At the rev-vdW-DF2 level, N2H4 adsorbed on N-terminated ε-TaN(10-11) shows a shortest bond from adsorbate N to surface Ta of 2.32 Å, a N-H bond length within the adsorbate of 1.03 Å and a N-N bond length within the adsorbate of 1.46 Å.

According to PBEsol on r2SCAN geometries, a substitutional Cr impurity at the Sc site in Al$_3$Sc (scandium trialuminide) (Pm-3m) (chemical potentials bounded by the elemental phases or spontaneous vacancy formation, competing compounds not considered) (remark: not checked against measurements) has a solution energy (Al-rich, Cr from bulk Cr) of 0.47 eV and a solution energy (Sc-rich, Cr from bulk Cr) of 2.36 eV.

According to r2SCAN+rVV10, a lone Ru adatom on Mo(110) with Ru substituting for one in four surface-layer atoms (remark: the added element's arrangement is assumed) has a distance to the nearest Mo atom (at its lowest site) of 2.33 Å, a height above the clean surface's outermost atom (at its lowest site) of 1.75 Å, a Bader charge (at its lowest site) of -0.50 e and a magnitude of its Hirshfeld spin moment (at its lowest site) of 0.00 μB.

At the binary-encounter-Bethe (BEB) theory on Hartree-Fock orbitals with an ωB97M-V threshold level, gaseous Rh(allyl)(CO) (name: (allyl)(carbonyl)rhodium) (remark: not checked against measurements; Hartree-Fock's electronic state may differ from DFT's) shows a total electron-impact ionization cross section at 50 eV of 15.0 Å², a total electron-impact ionization cross section at 70 eV of 16.0 Å², a total electron-impact ionization cross section at 100 eV of 15.9 Å², a total electron-impact ionization cross section at 200 eV of 13.0 Å², a total electron-impact ionization cross section at 500 eV of 7.83 Å² and a total electron-impact ionization cross section at 1000 eV of 4.80 Å².